DFT results

* aluminium arsenide (AlAs) in F-43m, primary knock-on aluminum atom, bonded to 4 As, 144-atom cell at 0 K, kicked about 3° off [110], 38° from pointing at a bonded neighbour, on a line that passes 0.2 Å from the Al atom 4.0 Å ahead: r2SCAN molecular dynamics (remark: not checked against measurements) total formation energy of the relaxed defects left by a recoil of 11.9 eV 5.43 eV
* diantimony tritelluride (Sb2Te3), primary knock-on antimony atom, tetradymite structure, bonded to 6 Te, 140-atom cell at 0 K, at r2SCAN+rVV10's lattice, kicked along [-0.07 1 -0.93 -0.04], 44° from pointing at a bonded neighbour, on a line that passes 2.0 Å from the Sb atom 3.8 Å ahead, one trajectory after a recoil of 9.95 eV: PBEsol on r2SCAN geometries (remark: not checked against measurements) E_stored (relaxed defect configuration) 2.33 eV
* MoS2, recoiling S atom, 2H polytype, bonded to 3 Mo, 150-atom cell at 0 K, at r2SCAN+rVV10's lattice, kicked along [0.7 0.3 -1 0.48], 31° from pointing at a bonded neighbour, on a line that passes 0.8 Å from the S atom 4.4 Å ahead: r2SCAN molecular dynamics (remark: not checked against measurements) total formation energy of the relaxed defects left by a recoil of 51.4 eV 6.17 eV
* gallium(III) antimonide (GaSb) in F-43m, primary knock-on gallium atom, bonded to 4 Sb, 144-atom cell at 0 K, kicked along [1 1 0.17], 28° from pointing at a bonded neighbour, on a line that passes 0.5 Å from the Ga atom 4.3 Å ahead, one trajectory after a recoil of 11.9 eV: HSE06 on r2SCAN geometries (remark: not checked against measurements) E_stored (relaxed defect configuration) 4.97 eV
* ordered In0.5Ga0.5As, primary knock-on gallium atom, CuAu-ordered zinc blende structure, bonded to 4 As, 144-atom cell at 0 K, kicked about 3° off [111], 5° from pointing at a bonded neighbour, on a line that passes 0.2 Å from the As atom 2.5 Å ahead, one trajectory after a recoil of 13.1 eV: HSE06 on r2SCAN geometries (remark: not checked against measurements) E_stored (relaxed defect configuration) 3.60 eV
* gallium mononitride (GaN) in P63mc, primary knock-on gallium atom, wurtzite structure, bonded to 4 N, 192-atom cell at 0 K, kicked about 3° off [11-20], 33° from pointing at a bonded neighbour, on a line that passes 0.2 Å from the Ga atom 3.2 Å ahead, one trajectory after a recoil of 74 eV: PBEsol on r2SCAN geometries (remark: not checked against measurements) E_stored (relaxed defect configuration) 7.40 eV
* aluminium trifluoride (AlF3), primary knock-on aluminum atom, α-AlF3 structure, bonded to 6 F, 176-atom cell at 0 K, kicked along [0.3 0.7 -1 0.59], 9° from pointing at a bonded neighbour, on a line that passes 0.3 Å from the F atom 1.8 Å ahead, one trajectory after a recoil of 67.5 eV: HSE06 on r2SCAN geometries (remark: not checked against measurements) E_stored (relaxed defect configuration) 5.47 eV
* disilicon dinitride oxide (Si2N2O), primary knock-on nitrogen atom, sinoite structure, axes c < b < a, bonded to 3 Si, 200-atom cell at 0 K, kicked about 3° off the line of one of its bonds, away from that neighbour, 60° from pointing at a bonded neighbour, 14° from the c axis, on a line that passes 1.1 Å from the N atom 2.5 Å ahead: r2SCAN molecular dynamics (remark: not checked against measurements) total formation energy of the relaxed defects left by a recoil of 15.7 eV 8.76 eV, total formation energy of the relaxed defects left by a recoil of 17.2 eV 8.76 eV
* tungsten(IV) sulfide (WS2), primary knock-on tungsten atom, 2H polytype, bonded to 6 S, 150-atom cell at 0 K, at r2SCAN+rVV10's lattice, kicked about 3° off the line of one of its bonds, away from that neighbour, 42° from pointing at a bonded neighbour, 47° from the c axis, on a line that passes 1.3 Å from the S atom 3.8 Å ahead: r2SCAN molecular dynamics (remark: not checked against measurements) total formation energy of the relaxed defects left by a recoil of 20.6 eV 9.55 eV